Calculated properties

We ran r2SCAN on an O atom (bonded to 3 Ga; 2.71 Å from the defect) at interstitial H (charge +1; as a hydroxyl; nearest metals Ga at 2.5 Å, Ga at 2.6 Å, Ga at 2.6 Å, Ga at 3.2 Å and Ga at 3.3 Å) in Ga2O3 (amorphous) (remark: such values missed their lab check; a learned potential made the glass) and found that its C_Q(¹⁷O) is 6.04 MHz and its EFG asymmetry parameter η is 0.34.